Calculated properties

Compound; Symmetry; System; Functional; Remark; Result
InP (indium(III) phosphide); -; Pd_In center, overall spin moment 2 μB when the defect charge is -1, 1 μB when it is -2; DFT-r2SCAN; "the spin is unsure; one charge would lose its carrier to a band; from an extrapolated curve; such barriers missed their lab check, and real ones can be far lower"; Eb,p (classical, CC diagram, q = -2 before capture) 1.25 eV
GaAs (gallium(III) arsenide); -; H_i-O_As, total spin moment of 1 μB in the +1 charge state and 0 μB in the 0 charge state, with a metastable structure in the 0 charge state; DFT-r2SCAN; "one charge is never the lowest (negative U); it has rearranged away from the named sites; one vibration describes it poorly; such barriers missed their lab check, and real ones can be far lower"; electron capture barrier Eb (classical, CCD, initial charge state q = +1) 0.09 eV
diamond cubic Si; Fd-3m; Al on Si's site next to Zn on Si's site, net spin 1 μB at charge 0 and 0 μB at charge -1; DD-r2SCAN; "depends on the cell's size; from an extrapolated curve; such barriers missed their lab check, and real ones can be far lower"; "electron capture barrier Eb (classical, CCD, initial charge state q = 0) 1.82 eV; Eb,p (classical, CC diagram, q = -1 before capture) 0.52 eV"
GaN (gallium(III) nitride); -; Zn_Ga-Cd_Ga, total spin moment of 1 μB in the -1 charge state and 0 μB in the -2 charge state, with a metastable structure in the -2 charge state; DFT-r2SCAN; "the pair isn't bound at some charges; such barriers missed their lab check, and real ones can be far lower"; "electron capture barrier Eb (classical, CCD, initial charge state q = -1) 0.76 eV; Marcus barrier for conduction-band electron capture by the -1 charge state 1.10 eV; hole capture barrier from Marcus theory (initial charge state -2) 0.37 eV"
MgO; Fm-3m; vacancy of O, net spin 0 μB at charge +2 and 1 μB at charge +1; DD-r2SCAN; such barriers missed their lab check, and real ones can be far lower; "Eb,p (classical, CC diagram, q = +1 before capture) 1.13 eV; hole capture barrier from Marcus theory (initial charge state +1) 1.01 eV"
tetragonal strontium titanium oxide; -; Cr_Ti center, overall spin moment 1 μB when the defect charge is +1, 2 μB when it is 0; DFT-HSE06; "the carrier changes its orbital on the way; depends on the cell's size; may include a distortion of the host itself; such barriers missed their lab check, and real ones can be far lower"; "electron capture barrier Eb (classical, CCD, initial charge state q = +1) 0.39 eV; Marcus barrier for conduction-band electron capture by the +1 charge state 0.35 eV; hole capture barrier from Marcus theory (initial charge state 0) 0.01 eV"
beta-gallia; C2/m, no. 12; V_Ga-S_O, on a 4-coordinated Ga (⟨Ga–O⟩ = 1.84 Å) and a 4-coordinated O (⟨O–Ga⟩ = 2.01 Å), M = 1 μB (q = +2) and 0 μB (q = +1), metastable structure at q = +2, +1; DD-r2SCAN; "it has rearranged away from the named sites; one charge is never the lowest (negative U); the same atoms are lower as another defect; such barriers missed their lab check, and real ones can be far lower"; "electron capture barrier Eb (classical, CCD, initial charge state q = +2) 0.51 eV; Marcus barrier for conduction-band electron capture by the +2 charge state 0.59 eV"
cubic boron arsenide; F-43m, no. 216; V_As center, overall spin moment 1 μB when the defect charge is 0, 0 μB when it is -1; DFT-HSE06; "the same atoms are lower as another defect; the spin is unsure; may be a broken-symmetry spin state; such barriers missed their lab check, and real ones can be far lower"; "electron capture barrier Eb (classical, CCD, initial charge state q = 0) 2.14 eV; Marcus barrier for conduction-band electron capture by the 0 charge state 1.76 eV"
cubic scandium(III) oxide; -; H_i center, overall spin moment 1 μB when the defect charge is 0, 0 μB when it is -1; HISS; "one charge is never the lowest (negative U); from an extrapolated curve; such barriers missed their lab check, and real ones can be far lower"; Eb,p (classical, CC diagram, q = -1 before capture) 0.25 eV
cubic Y2O3; Ia-3; Ge on Y's site, on the Y site with 6 O neighbours at a mean 2.28 Å, net spin 1 μB at charge 0 and 0 μB at charge -1; DFT-r2SCAN; "one charge is never the lowest (negative U); one vibration describes it poorly; the host also self-traps holes; such barriers missed their lab check, and real ones can be far lower"; "Eb,p (classical, CC diagram, q = -1 before capture) 0.75 eV; hole capture barrier from Marcus theory (initial charge state -1) 0.19 eV"
C; Fd-3m; Zn on C's site, net spin 3 μB at charge +1 and 2 μB at charge 0; HISS; "the spin is unsure; such barriers missed their lab check, and real ones can be far lower"; "Eb,p (classical, CC diagram, q = 0 before capture) 1.83 eV; hole capture barrier from Marcus theory (initial charge state 0) 1.27 eV"
ordered Hf0.5Zr0.5O2; Pc, no. 7; H_i-Ta_Hf, total spin moment of 1 μB in the +1 charge state and 0 μB in the 0 charge state, with a metastable structure in the +1 charge state; DD-r2SCAN; "one charge is never the lowest (negative U); a lower electronic state was found; one vibration describes it poorly; the host also self-traps holes; such barriers missed their lab check, and real ones can be far lower"; "Eb,p (classical, CC diagram, q = 0 before capture) 0.33 eV; hole capture barrier from Marcus theory (initial charge state 0) 0.03 eV"